Relaxed structures from a DFT study of an O vacancy holding one H in amorphous In-Hf oxide (In:Hf = 5:1)

They can include metastable forms and reference structures, such as a clean host or a free molecule. Learned potentials proposed many of the starting structures, and made any amorphous part.

A periodic cell (HHf10In50O94, charge +1), relaxed in r2SCAN:
155
Lattice="12.5907 0 0 0 12.5907 0 0 0 12.5907" pbc="T T T"
O 7.228 3.777 0.008
In 8.301 7.796 0.037
O 2.292 11.831 0.075
O 9.287 5.921 0.231
In 2.171 9.627 0.231
O 9.662 11.709 0.159
In 6.814 1.556 0.406
O 6.301 7.103 0.436
In 11.115 10.239 0.568
O 1.987 7.56 0.652
O 6.482 12.175 0.84
In 10.429 0.886 0.94
O 2.066 2.05 0.886
O 4.878 2.268 0.929
O 0.977 5.116 1.129
Hf 0.985 0.321 1.19
In 7.97 10.851 1.228
In 2.991 5.891 1.278
Hf 0.057 7.297 1.261
In 5.72 4.165 1.457
In 4.81 11.161 1.583
O 12.565 11.245 1.849
O 10.095 3.571 1.968
O 3.179 9.931 2.027
O 12.104 1.602 2.077
O 11.343 8.653 2.064
In 12.3 3.77 2.17
O 8.38 7.531 2.253
O 6.288 9.71 2.275
O 3.6 4.215 2.395
In 9.519 5.706 2.365
O 7.002 2.347 2.466
In 6.099 7.537 2.506
O 9.517 10.454 2.514
In 3.202 2.13 2.672
O 11.579 5.969 2.663
O 3.992 6.975 2.846
O 4.36 0.162 2.9
O 9.599 0.918 2.927
O 6.154 5.433 3.044
O 0.995 7.801 3.222
O 1.762 0.462 3.294
In 9.604 8.614 3.539
In 12.495 9.932 3.513
Hf 8.68 2.629 3.557
O 1.012 3.27 3.747
In 2.971 8.597 3.68
O 8.563 4.616 3.833
O 7.287 11.989 3.846
In 5.994 1.042 4.003
In 4.243 5.064 4.145
In 9.402 11.782 4.147
In 12.478 0.991 4.273
O 4.41 2.716 4.393
In 6.588 10.141 4.436
In 3.131 11.77 4.433
In 12.245 6.896 4.62
O 6.367 7.937 4.574
O 1.7 10.14 4.569
O 4.481 10.08 4.699
O 11.61 11.506 4.654
H 10.885 3.175 4.936
O 11.249 8.755 4.914
In 7.307 5.913 4.981
O 9.26 6.801 5.009
O 8.615 9.739 5.049
O 7.521 2.022 5.143
O 10.046 2.767 5.211
O 11.783 4.902 5.282
O 2.517 5.063 5.375
O 4.731 0.256 5.632
Hf 0.938 3.934 5.617
O 3.186 7.921 5.728
O 5.371 5.632 5.755
O 9.59 12.094 6.213
In 3.99 2.139 6.335
In 5.196 8.355 6.333
In 9.935 4.935 6.423
O 0.65 7.349 6.403
In 9.22 8.25 6.562
In 1.923 9.511 6.604
O 2.536 11.742 6.584
In 11.352 10.833 6.73
O 1.89 2.473 6.777
O 7.843 4.627 6.811
O 6.428 10.622 6.768
In 10.658 1.408 6.894
In 2.616 6.386 7.078
O 7.252 7.705 7.121
In 7.551 2.513 7.187
Hf 4.683 11.671 7.383
O 0.822 4.987 7.546
O 10.513 6.7 7.45
O 5.48 2.936 7.567
O 3.858 9.755 7.639
Hf 8.053 11.638 7.558
O 10.616 3.361 7.689
In 5.539 5.04 7.686
O 12.018 0.049 7.787
In 1.513 0.541 7.777
O 0.266 9.849 7.789
O 9.579 9.937 7.831
O 8.827 0.982 7.942
O 6.37 0.293 7.977
O 4.644 7.137 7.99
O 3.716 0.999 8.129
Hf 12.398 6.785 8.203
O 3.462 4.83 8.422
In 1.76 3.618 8.822
O 1.708 7.573 8.794
In 6.883 7.597 9.101
O 0.427 2.127 9.334
In 3.603 8.523 9.343
O 7.322 2.521 9.371
Hf 5.295 1.521 9.453
O 4.716 11.659 9.522
O 6.18 5.688 9.615
O 11.444 8.062 9.607
O 8.223 11.302 9.627
In 11.058 3.384 9.703
O 12.012 5.338 9.748
O 1.481 12.209 9.718
O 5.745 9.092 9.944
O 10.52 1.351 10.018
In 0.371 9.454 10.022
In 9.741 9.627 10.017
Hf 12.151 0.247 10.217
In 8.543 0.93 10.194
O 11.433 10.954 10.216
O 8.597 7.658 10.253
O 5.012 3.34 10.437
O 9.294 4.542 10.434
In 4.087 5.347 10.473
In 7.159 4.168 10.568
O 2.369 9.803 10.576
O 2.191 4.172 10.85
In 10.356 6.514 10.775
In 6.378 11.06 10.793
Hf 3.118 11.83 10.81
O 6.558 0.616 10.936
O 3.737 1.129 10.866
O 3.873 7.319 11.031
In 0.407 4.866 11.678
O 11.503 3.444 11.895
In 5.303 8.523 11.97
O 9.959 8.912 12.008
In 3.469 2.807 12.071
O 4.505 10.501 12.095
O 12.262 0.416 12.21
O 11.869 6.532 12.203
O 7.243 9.674 12.175
O 8.895 1.738 12.312
O 0.199 9.243 12.303
In 9.486 3.813 12.495
O 4.261 4.894 12.548

A periodic cell (HHf10In50O94, charge +1), relaxed in HSE06:
155
Lattice="12.5907 0 0 0 12.5907 0 0 0 12.5907" pbc="T T T"
O 7.218 3.77 0.001
In 8.308 7.81 0.042
O 2.325 11.807 0.082
O 9.286 5.926 0.225
In 2.135 9.581 0.189
O 9.713 11.679 0.194
In 6.827 1.54 0.421
O 6.312 7.154 0.437
In 11.171 10.217 0.53
O 1.896 7.522 0.662
O 2.097 2.013 0.884
O 4.884 2.27 0.912
O 6.529 12.182 0.925
In 10.423 0.867 0.954
Hf 0.993 0.296 1.176
O 0.946 5.045 1.166
In 8.009 10.838 1.21
In 2.959 5.872 1.297
In 5.711 4.159 1.446
Hf 0.036 7.157 1.409
In 4.844 11.118 1.568
O 10.085 3.549 1.945
O 3.256 9.802 1.915
O 0.011 11.216 1.855
O 11.419 8.658 2.016
O 12.105 1.557 2.078
In 12.26 3.709 2.183
In 9.488 5.673 2.34
O 8.397 7.51 2.258
O 6.325 9.691 2.282
O 3.567 4.184 2.406
O 6.989 2.322 2.474
In 6.085 7.527 2.509
O 9.511 10.421 2.538
In 3.299 2.062 2.613
O 11.528 5.908 2.723
O 3.98 6.946 2.837
O 4.391 0.112 2.889
O 9.578 0.897 2.927
O 6.119 5.426 3.02
O 1.796 0.471 3.294
O 1.026 7.666 3.271
In 9.586 8.59 3.544
In 12.468 9.934 3.521
Hf 8.672 2.614 3.562
In 2.972 8.575 3.65
O 0.836 3.266 3.839
O 8.515 4.603 3.779
O 7.302 11.972 3.936
In 6.013 1.009 4.015
In 4.217 5.031 4.144
In 9.412 11.763 4.155
In 12.515 0.997 4.286
O 4.397 2.676 4.383
In 6.59 10.119 4.435
In 3.144 11.762 4.425
O 1.709 10.114 4.509
O 6.345 7.911 4.579
O 4.477 10.069 4.648
In 12.252 6.87 4.678
O 11.598 11.464 4.689
O 11.244 8.689 4.827
H 10.859 3.298 4.953
In 7.291 5.866 4.971
O 7.513 2.03 5.146
O 9.209 6.762 5.076
O 8.611 9.701 5.052
O 10.062 2.795 5.183
O 11.76 4.937 5.378
O 2.506 5.038 5.406
O 4.726 0.25 5.624
Hf 0.909 3.94 5.689
O 5.377 5.555 5.74
O 3.181 7.916 5.708
O 9.594 12.119 6.212
In 3.983 2.126 6.325
In 5.184 8.336 6.33
O 0.646 7.377 6.437
In 9.919 4.995 6.502
In 9.177 8.257 6.575
In 1.947 9.511 6.562
O 2.545 11.723 6.557
O 1.892 2.468 6.819
O 7.848 4.618 6.819
O 6.443 10.65 6.755
In 11.349 10.91 6.781
In 10.655 1.456 6.864
In 2.596 6.395 7.085
In 7.524 2.526 7.181
O 7.217 7.744 7.154
Hf 4.7 11.67 7.375
O 10.509 6.761 7.484
Hf 8.056 11.667 7.544
O 5.456 2.938 7.562
O 0.823 5.006 7.598
O 3.888 9.742 7.61
O 10.641 3.391 7.691
In 5.483 5.037 7.694
O 0.315 9.93 7.745
O 12.034 0.13 7.778
In 1.537 0.511 7.766
O 9.589 9.952 7.811
O 8.826 1.024 7.918
O 6.374 0.308 7.972
O 4.606 7.107 7.955
O 3.721 0.978 8.11
Hf 12.4 6.828 8.244
O 3.443 4.832 8.463
O 1.73 7.589 8.777
In 1.757 3.626 8.856
In 6.912 7.575 9.125
In 3.62 8.51 9.323
O 0.41 2.18 9.394
O 7.296 2.519 9.372
Hf 5.291 1.513 9.454
O 4.732 11.677 9.511
O 6.173 5.681 9.604
O 11.487 8.133 9.608
O 8.226 11.323 9.609
In 11.038 3.425 9.709
O 1.475 12.214 9.717
O 11.975 5.391 9.78
O 5.764 9.071 9.932
In 0.397 9.605 9.936
O 10.493 1.398 10.031
In 9.773 9.645 9.997
O 11.382 11.045 10.082
Hf 12.143 0.315 10.205
In 8.531 0.947 10.175
O 8.629 7.669 10.244
O 4.998 3.345 10.448
O 9.27 4.55 10.444
In 4.078 5.351 10.498
O 2.438 9.815 10.529
In 7.147 4.163 10.564
O 3.728 1.137 10.847
In 10.387 6.574 10.816
In 6.395 11.053 10.755
Hf 3.133 11.822 10.817
O 6.566 0.608 10.95
O 2.172 4.198 10.883
O 3.896 7.328 11.029
In 0.388 4.895 11.698
O 11.489 3.486 11.887
In 5.312 8.55 11.958
O 9.965 8.912 11.992
In 3.462 2.803 12.06
O 0.231 9.506 12.075
O 4.582 10.548 12.061
O 12.271 0.419 12.205
O 11.892 6.579 12.244
O 7.265 9.689 12.161
O 8.896 1.725 12.33
In 9.474 3.805 12.477
O 4.239 4.898 12.57

A periodic cell (HHf10In50O94, charge +1), relaxed in r2SCAN:
155
Lattice="12.5907 0 0 0 12.5907 0 0 0 12.5907" pbc="T T T"
O 9.682 11.629 0.05
O 7.26 3.8 0.076
In 8.329 7.743 0.098
In 2.343 9.749 0.237
O 9.41 5.931 0.298
O 6.345 6.996 0.505
In 6.894 1.523 0.576
In 11.156 10.214 0.568
O 6.505 12.089 0.726
In 10.474 0.821 0.799
O 2.162 7.694 0.753
O 2.129 2.107 0.895
O 4.955 2.269 0.967
Hf 0.999 0.405 1.058
O 1.061 5.209 1.134
In 8.024 10.808 1.193
In 3.049 5.91 1.277
Hf 0.197 7.338 1.274
In 5.774 4.193 1.499
In 4.916 11.097 1.675
O 12.543 11.368 1.762
O 12.076 1.583 2.011
In 12.24 3.799 2.018
O 9.941 3.619 2.11
O 11.491 8.712 2.167
O 3.102 10.168 2.166
O 8.438 7.489 2.306
O 6.385 9.665 2.327
O 3.667 4.199 2.404
O 9.572 10.44 2.488
In 3.377 2.051 2.625
O 7.113 2.376 2.607
In 9.541 5.679 2.553
O 11.597 6.015 2.64
In 6.181 7.518 2.57
O 9.441 0.818 2.654
O 4.099 6.956 2.848
O 4.493 0.176 2.919
O 6.314 5.393 3.124
O 1.819 0.508 3.225
O 1.145 7.624 3.21
In 12.483 10.169 3.477
In 3.009 8.588 3.62
In 9.659 8.637 3.561
Hf 8.942 2.525 3.661
O 0.675 3.184 3.827
O 7.268 11.958 3.792
In 6.125 1.094 4.106
In 12.48 1.097 4.108
In 9.361 11.844 4.066
In 4.22 5.045 4.167
O 8.854 4.52 4.298
In 3.182 11.721 4.323
O 4.444 2.73 4.439
O 1.669 10.117 4.497
In 6.604 10.131 4.508
In 12.333 7.085 4.616
O 6.377 7.909 4.648
O 4.494 10.013 4.629
O 11.545 11.738 4.584
O 10.64 2.008 4.861
In 7.234 5.897 5.042
O 9.205 6.913 4.98
O 11.317 8.962 4.955
O 8.632 9.706 5.051
O 2.365 5.238 5.222
O 7.76 1.993 5.279
O 11.76 5.188 5.325
Hf 0.827 4.147 5.541
O 4.878 0.231 5.641
O 3.163 7.883 5.694
O 5.244 5.667 5.793
In 9.844 5.056 6.21
O 9.407 11.989 6.163
In 4.084 2.058 6.369
In 5.137 8.309 6.377
O 2.741 11.617 6.444
H 1.47 1.867 6.529
O 0.632 7.473 6.509
In 1.944 9.447 6.514
In 9.044 8.23 6.619
In 11.096 10.668 6.567
O 1.995 2.72 6.663
In 10.418 1.272 6.793
O 6.41 10.577 6.767
O 7.692 4.811 6.896
In 2.584 6.371 7.112
O 7.115 7.7 7.213
In 0.978 12.467 7.236
In 7.699 2.675 7.289
O 10.063 3.313 7.446
O 10.427 6.711 7.442
O 0.357 10.355 7.442
Hf 4.669 11.647 7.416
O 5.559 2.921 7.586
O 0.769 4.994 7.579
In 5.528 5.034 7.714
O 3.857 9.69 7.652
Hf 7.977 11.593 7.655
O 9.49 9.875 7.884
O 8.729 0.901 8.014
O 4.473 7.077 8.035
O 11.489 12.535 7.957
O 6.336 0.169 8.13
O 3.797 0.952 8.124
Hf 12.302 6.75 8.225
O 3.399 4.734 8.391
In 1.695 3.51 8.821
O 1.525 7.659 8.941
In 6.897 7.598 9.212
O 0.083 2.35 9.313
Hf 5.304 1.543 9.447
O 7.351 2.552 9.422
In 10.82 3.442 9.419
In 3.55 8.558 9.393
O 1.329 12.448 9.424
O 11.384 8.078 9.578
O 4.593 11.553 9.6
O 6.152 5.701 9.66
O 8.171 11.235 9.739
O 11.862 5.285 9.762
O 5.698 9.057 10.014
Hf 12.005 0.284 10.057
O 10.407 1.492 10.145
In 9.723 9.659 10.101
In 8.47 0.888 10.253
O 8.609 7.633 10.332
In 0.356 9.247 10.283
O 11.509 10.878 10.32
O 5.03 3.377 10.447
In 4.029 5.332 10.434
O 9.302 4.505 10.525
O 2.319 9.921 10.529
Hf 2.881 12.005 10.549
In 7.123 4.176 10.643
O 3.679 1.216 10.801
O 2.169 4.131 10.834
In 10.385 6.537 10.904
In 6.26 11.054 10.927
O 6.489 0.622 10.963
O 3.802 7.284 11.036
In 0.4 4.817 11.674
In 5.311 8.371 12.013
O 12.281 0.508 12.087
In 3.54 2.835 12.085
O 12.089 6.631 12.107
O 10.041 8.815 12.056
O 7.269 9.587 12.196
O 4.477 10.262 12.305
O 8.867 1.73 12.354
O 0.316 9.226 12.45
O 11.592 3.561 12.521
O 4.296 4.89 12.544
O 2.263 11.913 12.479
In 9.481 3.808 12.585

A periodic cell (HHf10In50O94, charge +1), relaxed in HSE06:
155
Lattice="12.5907 0 0 0 12.5907 0 0 0 12.5907" pbc="T T T"
O 7.257 3.811 0.071
In 8.333 7.756 0.1
O 9.715 11.631 0.079
In 2.358 9.746 0.24
O 9.404 5.941 0.284
O 6.352 7.044 0.51
In 6.915 1.525 0.605
In 11.171 10.209 0.573
In 10.476 0.828 0.803
O 2.168 7.684 0.75
O 6.536 12.112 0.802
O 2.166 2.081 0.893
Hf 0.993 0.408 1.047
O 4.975 2.278 0.961
O 1.058 5.205 1.141
In 8.043 10.806 1.165
In 3.041 5.9 1.29
Hf 0.203 7.335 1.286
In 5.768 4.197 1.488
In 4.944 11.085 1.681
O 12.546 11.372 1.757
O 12.08 1.588 2.008
In 12.222 3.811 2.024
O 9.93 3.632 2.105
O 11.505 8.728 2.171
O 3.135 10.148 2.15
O 8.455 7.482 2.312
O 6.404 9.66 2.338
O 3.675 4.192 2.408
In 9.548 5.683 2.545
O 9.541 10.431 2.506
In 3.401 2.034 2.616
O 7.111 2.368 2.622
O 11.589 6.019 2.639
In 6.183 7.52 2.579
O 9.44 0.829 2.654
O 4.101 6.951 2.846
O 4.498 0.163 2.924
O 6.314 5.394 3.106
O 1.822 0.519 3.229
O 1.155 7.602 3.214
In 12.477 10.185 3.473
In 3.015 8.585 3.608
In 9.649 8.638 3.575
Hf 8.939 2.532 3.667
O 0.621 3.203 3.842
O 7.272 11.963 3.865
In 6.128 1.088 4.117
In 12.482 1.1 4.111
In 9.359 11.858 4.054
In 4.216 5.034 4.164
O 8.871 4.53 4.294
In 3.186 11.721 4.315
O 4.423 2.715 4.441
O 1.675 10.115 4.461
In 6.607 10.125 4.511
In 12.354 7.105 4.631
O 4.499 10.021 4.62
O 11.533 11.739 4.561
O 6.362 7.897 4.66
O 10.629 1.985 4.865
O 11.318 8.955 4.935
In 7.232 5.877 5.03
O 9.174 6.91 5.003
O 8.625 9.684 5.067
O 2.37 5.231 5.229
O 7.747 2.019 5.279
O 11.769 5.224 5.344
Hf 0.82 4.156 5.549
O 4.885 0.242 5.649
O 3.163 7.897 5.681
O 5.257 5.62 5.78
In 9.843 5.072 6.215
O 9.414 11.98 6.155
In 4.088 2.055 6.373
In 5.13 8.313 6.38
O 2.746 11.62 6.424
H 1.484 1.901 6.54
O 0.651 7.482 6.527
In 1.96 9.473 6.482
In 11.077 10.664 6.539
In 9.011 8.221 6.629
O 2.004 2.74 6.678
In 10.408 1.273 6.795
O 6.407 10.575 6.768
O 7.697 4.811 6.889
In 2.575 6.378 7.093
O 7.093 7.716 7.248
In 0.957 12.474 7.189
In 7.689 2.69 7.282
O 0.349 10.386 7.344
O 10.076 3.322 7.441
O 10.426 6.726 7.441
Hf 4.668 11.647 7.408
O 5.554 2.927 7.586
O 0.773 5.013 7.586
Hf 7.979 11.589 7.643
In 5.503 5.033 7.711
O 3.845 9.684 7.651
O 9.499 9.864 7.872
O 8.706 0.913 7.984
O 4.436 7.069 8.003
O 11.479 12.547 7.959
O 6.335 0.146 8.146
O 3.817 0.945 8.12
Hf 12.295 6.76 8.235
O 3.386 4.742 8.412
In 1.676 3.538 8.834
O 1.489 7.678 8.984
In 6.91 7.575 9.236
O 0.078 2.373 9.326
O 7.34 2.541 9.421
In 10.81 3.438 9.417
In 3.536 8.546 9.383
O 1.327 12.451 9.399
Hf 5.308 1.524 9.451
O 6.152 5.681 9.642
O 11.374 8.075 9.6
O 4.583 11.539 9.597
O 8.194 11.229 9.722
O 11.846 5.285 9.766
Hf 12.005 0.279 10.039
O 5.705 9.036 10.006
O 10.394 1.482 10.128
In 9.751 9.656 10.088
In 8.463 0.888 10.238
O 8.615 7.625 10.348
In 0.363 9.21 10.326
O 11.536 10.862 10.312
In 4.023 5.315 10.443
O 5.027 3.367 10.458
O 9.294 4.484 10.53
O 2.325 9.909 10.537
Hf 2.867 11.997 10.535
In 7.116 4.158 10.639
O 3.688 1.2 10.803
O 2.157 4.132 10.847
In 10.385 6.525 10.915
In 6.267 11.031 10.875
O 6.504 0.584 10.964
O 3.834 7.274 11.007
In 0.395 4.821 11.687
In 5.308 8.38 12.003
O 12.276 0.524 12.078
In 3.553 2.819 12.082
O 12.093 6.635 12.108
O 10.025 8.846 12.06
O 7.267 9.609 12.183
O 4.494 10.261 12.312
O 8.869 1.737 12.361
O 11.584 3.589 12.538
O 0.33 9.222 12.467
O 2.239 11.897 12.461
In 9.474 3.814 12.585
O 4.281 4.888 12.551
